First-principles data

compound, space group, system, method, remark, density of states within about 0.2 eV of the Fermi level [states/eV per atom]
cubic CuPd3, Pm-3m, "(311) facet, 11.5 Å slab", r2SCAN+rVV10, doubtful, 1.028
monoclinic Zn5AuNi6, P2/m, "(001) facet, 18.7 Å slab", r2SCAN meta-GGA, -, 0.421
Nb2W2Mo, Fmm2, "(110) surface, 7.8 Å film", AM05, -, 0.952
monoclinic BiRhSr, P2_1/m, "(010) facet, 4.5 Å slab", optB88-vdW, -, 0.933